trigonal Hf8In2C3N3 (space group P-3m1, #164) / DFT (r2SCAN) / reflectance at 450 nm: 49 % / reflectance at 550 nm: 55 % / reflectance at 633 nm: 56 % / reflectance at 650 nm: 56 %
tetragonal Ni3Pt4Zn (space group I4/mmm, #139) / DFT (r2SCAN) / reflectance at 450 nm: 63 % / reflectance at 550 nm: 63 % / reflectance at 633 nm: 65 % / reflectance at 650 nm: 66 %
rhombohedral IrPd3Al4 (space group R3, #146) / DFT (r2SCAN) / reflectance at 450 nm: 42 % / reflectance at 550 nm: 49 % / reflectance at 633 nm: 54 % / reflectance at 650 nm: 54 %
orthorhombic V2WRu5 (space group Pbam, #55) / DFT (r2SCAN) / reflectance at 450 nm: 66 % / reflectance at 550 nm: 66 % / reflectance at 633 nm: 64 % / reflectance at 650 nm: 64 %
Ta2PdTe5 (space group Cmcm) / r2SCAN+rVV10 / reflectance at 450 nm: 40 % / reflectance at 550 nm: 41 % / reflectance at 633 nm: 38 % / reflectance at 650 nm: 38 %
Ba2PdPtIn4 (space group Amm2) / DFT (r2SCAN) / reflectance at 450 nm: 50 % / reflectance at 550 nm: 50 % / reflectance at 633 nm: 53 % / reflectance at 650 nm: 54 %
orthorhombic LaNi4Zn (space group Cmmm, #65) / DFT (r2SCAN) / reflectance at 450 nm: 55 % / reflectance at 550 nm: 61 % / reflectance at 633 nm: 64 % / reflectance at 650 nm: 64 %
Ag3O4 (space group P21/c) / DFT (r2SCAN) / reflectance at 450 nm: 48 % / reflectance at 550 nm: 39 % / reflectance at 633 nm: 39 % / reflectance at 650 nm: 39 %
tetragonal Sn3AsP2 (space group I4/mmm, #139) / DFT (r2SCAN) / reflectance at 450 nm: 71 % / reflectance at 550 nm: 70 % / reflectance at 633 nm: 64 % / reflectance at 650 nm: 63 %
orthorhombic HfMoAl (space group Pnma, #62) / DFT (r2SCAN) / reflectance at 450 nm: 47 % / reflectance at 550 nm: 53 % / reflectance at 633 nm: 54 % / reflectance at 650 nm: 54 %
tetragonal Sc5Co2Au (space group I4/mcm, #140) / DFT (r2SCAN) / reflectance at 450 nm: 55 % / reflectance at 550 nm: 56 % / reflectance at 633 nm: 58 % / reflectance at 650 nm: 58 %
TlCrBr3 (space group Pm-3m) / r2SCAN+U+rVV10 / reflectance at 450 nm: 12 % / reflectance at 550 nm: 8 % / reflectance at 633 nm: 5 % / reflectance at 650 nm: 5 %